Computed values

crystal, case, functional, remark, result
bare Al(111), "surface Al atom (bonded to 9 Al, and to Si of the adsorbate; 0.1 Å above the adsorbate-free surface's top heavy atom) beside intact adsorbed Si2Cl6, coverage 0.91 per nm²", r²SCAN ΔSCF on r²SCAN+rVV10 geometries, "its lab check passed, but had no case like this; partly dissociated, with a bond stretched by over 18%; at best metastable, as a reacted form is lower", Al 2p3/2 core-level binding energy relative to EF (calibrated against one experimental peak) 72.53 eV; XPS chemical shift of Al 2p3/2 from the substrate component -0.12 eV; initial-state term of ΔEB(Al 2p3/2) relative to the substrate line -0.15 eV; ΔBE_final(Al 2p3/2) vs. substrate peak 0.03 eV
bare AlN(10-10), "surface Al atom (bonded to 3 N, and to N of the adsorbate; level with the adsorbate-free surface's top heavy atom; one of 2 alike) beside the adsorbed product of the step N2H4 → NHNH2* + H* (N2H4 dissociates at a bond to H), coverage 1.08 per nm²", HSE06 ΔSCF on r²SCAN+rVV10 geometries, "its lab check passed, but had no case like this; its calibration, in a metal, may not carry over; the product may have lower forms", "Al 2p3/2 binding energy (referenced to the vacuum level of the adsorbate-free surface, calibrated to one measured line) 77.72 eV"